Q: What does HSE06+BSE give for Li3CrH6 (C2/m)?
A: The exciton binding energy (lowest direct state) is 1.738 eV and the lowest optically allowed excitonic transition energy is 3.162 eV.

Q: What does optB86b-vdW give for Mg4LaGa3 (P4/mmm)?
A: The mean atomic volume is 22.3 Å^3/atom.